crystal	space group	system	method	remark	result
InGaZnO4	P2/m	N on O's site next to Si on Ga's site, Ga and Zn ordered in rows, charge +2, on the O site with 2 Ga at 1.90 Å and 2 Zn at 1.99 to 2.34 Å	r2SCAN	-	O Bader charge (one atom, 1.5 Å from the defect center) -1.00 e; O Bader charge (one atom, 2.1 Å from the defect center) -1.44 e; O Bader charge (mean of 2 atoms, 2.2 Å from defect centre) -1.50 e; Ga Bader charge (one atom, 2.6 Å from the defect center) 1.89 e; Zn Bader charge (one atom, 2.7 Å from the defect center) 1.31 e; Zn Bader charge (one atom, 2.8 Å from the defect center) 1.31 e
bare α-quartz SiO2(0001), closed by siloxane bridges	-	etch step (*O)4Si + H2O(g) → (*O)3Si(OH) + *OH (H2O breaking the Si-O back bond), 1.44 nm² cell	HSE06-D3(BJ)//r²SCAN+rVV10	one edge is a state of the slab's back	theoretical thin-slab energy gap before the reaction step, taking surface states into account 7.71 eV; vacuum-referenced highest occupied eigenvalue of the slab prior to the step -9.71 eV; vacuum-referenced lowest unoccupied eigenvalue of the slab prior to the step -2.01 eV; theoretical thin-slab energy gap with the products still on the surface, taking surface states into account 7.19 eV